Q: What does r²SCAN give for Ca2CuGe6 (Amm2)?
A: The CIE 1976 lightness is 83, the a* value is 0.00, the CIELAB b* is 4 and the metric chroma C*ab is 4.

Task: estimate the r²SCAN result for NiPt intermetallic (No. 63).
Answer: CIE 1976 lightness 85, a* value -1, CIELAB b* 2 and metric chroma C*ab 2